compound & symmetry & system & method & result \\
\hline
Ni$_4$In$_3$Sn$_3$ & P2/m, #10 & 1 + 1 superlattice & HSE06 & density of electronic states g(E) within roughly 0.4 eV on either side of the Fermi level 0.297 states/eV per atom \\
ordered Ba$_{0.5}$Sr$_{0.5}$NiSn & Cm, #8 & 1 + 1 superlattice & OFR2 & density of electronic states g(E) within roughly 0.4 eV on either side of the Fermi level 0.580 states/eV per atom \\
VCuIn & P4/nmm, #129 & - & optB86b-vdW & density of electronic states g(E) within roughly 0.4 eV on either side of the Fermi level 0.577 states/eV per atom \\
tetragonal NbRu & - & - & r²SCAN & density of electronic states g(E) within roughly 0.4 eV on either side of the Fermi level 1.064 states/eV per atom \\
ErPdAsP & P4/nmm, #129 & - & MS1 & density of electronic states g(E) within roughly 0.4 eV on either side of the Fermi level 0.838 states/eV per atom; spin polarization around the Fermi energy -23.13 %; max. atomic spin moment m$_s$ 2.753 Bohr magnetons \\
ordered Mg$_{0.5}$Cd$_{0.5}$Te & P4/mmm, #123 & - & HSE06 & density of electronic states g(E) within roughly 0.4 eV on either side of the Fermi level 0.251 states/eV per atom \\
Ba2Cd & I4/mmm & - & TASK & density of electronic states g(E) within roughly 0.4 eV on either side of the Fermi level 0.853 states/eV per atom \\
ScAu & Pmma, #51 & - & r²SCAN & density of electronic states g(E) within roughly 0.4 eV on either side of the Fermi level 0.696 states/eV per atom \\